Calculated properties

| Crystal | Space group | System | Method | Remark | Surface formation energy [J/m²] |
|---|---|---|---|---|---|
| BaSi₂ | P6/mmm | (101̄1)-oriented surface, 14.5 Å thin film | LDA | doubtful: it includes the strain energy of another functional's geometry | 0.56 |
| MoPd₂ | R3̄m | (0001)-oriented surface, 13.5 Å thin film | BLYP | - | 0.68 |
| Hf₃CoGe₂ | Pnma | (001)-oriented surface, 10.3 Å thin film | HSE06 | doubtful: it includes the strain energy of another functional's geometry | 1.94 |
| BaRhPdSb₂ | P4/nmm | (100)-oriented surface, 9.4 Å thin film | r2SCAN+D3(BJ)+SOC | doubtful: it includes the strain energy of another functional's geometry | 0.98 |
| Ti2RuAu | P4/mmm | (110) surface, 6.4 Å film | HSE12s+SOC | doubtful: it includes the strain energy of another functional's geometry | 1.87 |
| TiIrZn₂ | P2₁/m | (001)-oriented surface, 10.0 Å thin film | r²SCAN | - | 1.39 |
| KICl₂ | C2/c | (001)-oriented surface, 17.3 Å thin film | SevenNet-l3i5 (machine-learned potential) | - | 0.06 |
| Ag2TeS | Cmc21 | (100) surface, 11.1 Å film | GGA-PBEsol | - | 0.36 |
| NaTaN₂ | I4̄2d | (110)-oriented surface, 7.5 Å thin film | LDA | doubtful: it includes the strain energy of another functional's geometry | 2.07 |
| Sc₂HfIn₃ | P4/mmm | (110)-oriented surface, 6.7 Å thin film | HSE12s | doubtful: it includes the strain energy of another functional's geometry | 1.15 |
| BaPt₂Al₂ | P4/nmm | (100)-oriented surface, 6.6 Å thin film | PBEsol+SOC | doubtful: it includes the strain energy of another functional's geometry | 0.97 |
| LaZrCu | Cmcm | (001) surface, 7.4 Å film | r²SCAN | - | 1.25 |
| K₂PdF₃Br | Amm2 | (010)-oriented surface, 9.9 Å thin film | GAM | doubtful: it includes the strain energy of another functional's geometry | 0.34 |
| V5Sb4 | I4/m | (110) surface, 6.9 Å film | PET-OMat-S (machine-learned potential) | - | 0.48 |
| LaOsGe₃ | I4mm | (100)-oriented surface, 13.2 Å thin film | PET-OMat-S (machine-learned potential) | - | 1.06 |
| CuInTe₂ | Pmn2₁ | (100)-oriented surface, 11.0 Å thin film | r²SCAN | - | 0.31 |
| YWN3 | C2/c | (001) surface, 8.7 Å film | r²SCAN | - | 1.76 |
| double perovskite MgLa₂RhO₆ | - | (010)-oriented surface, 8.4 Å thin film | PET-OMat-S (machine-learned potential) | - | 1.20 |
| ZnAs₂ | P4₃2₁2 | (001)-oriented surface, 14.5 Å thin film | SCAN+rVV10 | doubtful: it includes the strain energy of another functional's geometry | 0.53 |
| Cs2CdAsH | P21/m | (010) surface, 4.5 Å film | HSE06 | - | 0.21 |
| CsMnVCl₆ | P312 | (112̄0)-oriented surface, 6.3 Å thin film | WC | doubtful: it includes the strain energy of another functional's geometry | 0.16 |
| In₂Sn | C2/m | (001)-oriented surface, 6.5 Å thin film | r²SCAN | - | 0.25 |
| NbW₆Mo₅ | Immm | (001)-oriented surface, 13.4 Å thin film | LDA | doubtful: it includes the strain energy of another functional's geometry | 3.60 |
| B₄PAsSb₂ | R3m | (112̄0)-oriented surface, 8.7 Å thin film | HSE06 | doubtful: it includes the strain energy of another functional's geometry | 1.29 |
| double perovskite Ba₂CaTeO₆ | - | (110)-oriented surface, 11.8 Å thin film | r2SCAN+SOC | doubtful: it includes the strain energy of another functional's geometry | 1.24 |
| In4PAsSb2 | P3m1 | (11-20) surface, 4.4 Å film | r2SCAN+rVV10 | doubtful: it includes the strain energy of another functional's geometry | 0.47 |
| AuO | P2₁/c | (110)-oriented surface, 7.8 Å thin film | r2SCAN+D3(BJ) | - | 1.38 |
| TaNbNi₂Al₄ | Cm | (010)-oriented surface, 3.8 Å thin film | r2SCAN+rVV10 | - | 1.86 |
| Co₂Pd₆Ni | Fmmm | (001)-oriented surface, 11.4 Å thin film | GGA-PBEsol | - | 2.15 |
| CuZnAs | P6₃mc | (112̄0)-oriented surface, 6.2 Å thin film | PET-OMat-S (machine-learned potential) | - | 0.53 |
| Co3Zn | P4/mmm | (110) surface, 7.1 Å film | r²SCAN | - | 2.05 |
| InTaO₃ | C2/m | (100)-oriented surface, 9.5 Å thin film | LDA | doubtful: it includes the strain energy of another functional's geometry | 0.90 |